Computed values

| formula | symmetry | system | theory | remark | specific surface energy [J/m2] | experiment |
|---|---|---|---|---|---|---|
| Cd2ZnTe3 | P3m1 | (11-20) surface, 9.2 Å film | LDA | doubtful: it includes the strain energy of another functional's geometry | 0.41 | - |
| ordered Ga<sub>0.8</sub>Al<sub>0.2</sub>As | I-4, no. 82 | (100) surface, 4.5 Å thick film | PET-MAD-S 1.6+D3(BJ) (machine-learned potential) | - | 1.21 | - |
| ilmenite SnZnO<sub>3</sub> | - | (0001) surface, 14.0 Å thick film | PBEsol | - | 0.47 | - |
| ordered Zn<sub>0.5</sub>Hg<sub>0.5</sub>Te | R3m, no. 160 | (11-20) surface, 11.3 Å thick film | r2SCAN+rVV10 | - | 0.31 | - |
| LuF<sub>3</sub> | P-3m1, no. 164 | (10-10) surface, 13.4 Å thick film | PET-OMAD-S (machine-learned potential) | - | 0.31 | - |
| WTaC | P3m1, no. 156 | (11-20) surface, 6.1 Å thick film | PBE | doubtful: it includes the strain energy of another functional's geometry | 3.63 | - |
| HgPt<sub>3</sub> | Pm-3m, no. 221 | (111) surface, 11.6 Å thick film | PET-MAD-S 1.6 (machine-learned potential) | - | 1.15 | - |
| RhLaGe<sub>3</sub> | I4mm, no. 107 | (100) surface, 8.9 Å thick film | r2SCAN | doubtful: it includes the strain energy of another functional's geometry | 1.06 | - |
| ordered Hf<sub>0.5</sub>Zr<sub>0.5</sub>C | P4/mmm, no. 123 | (110) surface, 4.7 Å thick film | PET-OMAD-S (machine-learned potential) | - | 1.84 | - |
| BeNi | Pm-3m | (110) surface, 5.5 Å film | r2SCAN | - | 2.54 | - |
| Nb<sub>2</sub>CN | P3m1, no. 156 | (11-20) surface, 4.9 Å thick film | PET-OMat-S (machine-learned potential) | - | 1.33 | - |
| WC-type NbN | - | (11-20) surface, 7.4 Å thick film | PET-MAD-S 1.6 (machine-learned potential) | - | 3.31 | - |
| PaC2 | I4/mmm | (001) surface, 6.1 Å film | r2SCAN+SOC | doubtful: it includes the strain energy of another functional's geometry | 1.74 | - |
| WGeSi | C2/m, no. 12 | (001) surface, 6.0 Å thick film | PBE | doubtful: it includes the strain energy of another functional's geometry | 1.33 | - |
| α-quartz GeO<sub>2</sub> | - | (0001) surface, 7.6 Å thick film | r2SCAN | - | 1.05 | - |
| hcp Ti | - | (0001) surface, 9.3 Å thick film | MEAM (force field) | - | 2.03 | Ti (P63/mmc): mean surface energy = 1.7 J/m² |